Computed values

- Ta3B2 (P4/mbm): RPBE (remark: not checked against measurements) areal ballistic conductance for transport normal to the (001) plane 0.611 ×10¹⁵ S/m², areal ballistic conductance for transport normal to the (100) plane 0.451 ×10¹⁵ S/m², areal ballistic conductance for transport normal to the (110) plane 0.440 ×10¹⁵ S/m², areal ballistic conductance for transport normal to the (101) plane 0.562 ×10¹⁵ S/m², areal ballistic conductance for transport normal to the (111) plane 0.534 ×10¹⁵ S/m², orientation-averaged ballistic conductance per unit area 0.493 ×10¹⁵ S/m²